First-principles data

| Compound | Symmetry | Case | Functional | Remark | Result |
|---|---|---|---|---|---|
| zircon-type YCrO4 | - | (110) surface, 5.0 Å film | r2SCAN | - | maximum atom-resolved spin moment 0.958 μ_B |
| SrCu2In5 | C2/m, no. 12 | (001) surface, 8.1 Å film | HSE12 | - | vacuum work function 4.14 eV |
| V6IrGe | Pm-3, no. 200 | zinc atom occupying a germanium lattice site, 1 in 4 | HSE06 | - | substitution energy 1.47 eV |
| InGa5As4Sb2 | Pmm2, no. 25 | zinc atom occupying a gallium lattice site (site 3 of 5), 1 in 10 | r2SCAN | - | lattice parameter a 4.149 Å; b 4.123 Å; c 17.91 Å; average distance from the dopant site to its 4 nearest neighbors 2.537 Å; relative change in mean atomic volume -0.485 % |
| KTl4Br5 | Immm, no. 71 | chlorine atom occupying a bromine lattice site (site 1 of 3), 1 in 15 | TASK | - | theoretical largest energy gap near the Fermi level 4.414 eV; theoretical energy gap between occupied and unoccupied states 4.414 eV |
| Sr2Ga6Al7Si | P1 | far pair | HSE12s | doubtful: it includes the strain energy of another functional's geometry | energy change ΔE on forming the pair from isolated defects 0.000 eV |
| ordered FrCl0.25Br0.75 | Pm-3m, no. 221 | neutral interstitial bromine, 32-atom cell | r2SCAN | - | theoretical largest energy gap near the Fermi level 3.804 eV; theoretical energy gap between occupied and unoccupied states 0.000 eV |
| Ni3Sb | I4/mmm | neutral Ni vacancy (site 2 of 3), 32-atom cell | HSE06 | - | density of states N(E) averaged over approximately EF ± 0.4 eV 0.377 states/eV per atom |
| TiRh2Al8 | Immm, no. 71 | - | LDA | - | density of states N(E) averaged over approximately EF ± 0.4 eV 0.365 states/eV per atom |
| YScSe2 | R3m, no. 160 | - | PBEsol | - | density of states N(E) averaged over approximately EF ± 0.2 eV 0.332 states/eV per atom; mean Fermi speed 3.008 10⁵ m/s; shear modulus (VRH average) 50.10 GPa; Young's modulus (Voigt–Reuss–Hill average) 126.2 GPa; elastic stiffness coefficient c11 138.9 GPa; elastic stiffness coefficient c12 48.85 GPa |
| Mn3NiSn8 | P422, no. 89 | - | r2SCAN | not the ground state | ρ 7.815 g/cm³; average nearest-neighbor distance ⟨dNN⟩ 2.789 Å; lattice parameter a 6.614 Å; c 5.698 Å; mean separation ⟨d⟩ between nickel and its 10 closest neighbors 2.786 Å; mean separation ⟨d⟩ between manganese and its 10 closest neighbors 2.871 Å |
| ordered InAs0.4Sb0.6 | Cm, no. 8 | - | r2SCAN | - | theoretical energy gap between occupied and unoccupied states 0.000 eV |
| NbW3S7Se | P3m1, no. 156 | iodine atom occupying a selenium lattice site, 1 in 4 | rev-vdW-DF2 | - | density of states N(E) averaged over approximately EF ± 0.4 eV 0.184 states/eV per atom |
| Zr2TiN | Immm, no. 71 | (100) surface, 4.9 Å film | r2SCAN+SOC | doubtful: it includes the strain energy of another functional's geometry | surface energy 2.27 J/m² |
| Ga4Al4N7P | Pm, no. 6 | - | r2SCAN | - | theoretical energy gap between occupied and unoccupied states 0.122 eV |
| ScTi5Co6 | Immm, no. 71 | - | PBEsol+DMFT | - | largest paramagnetic-state d-shell local moment at long times 0.443 μ_B; largest instantaneous d-shell magnetic moment 1.623 μ_B; mass enhancement m*/m 1.649 |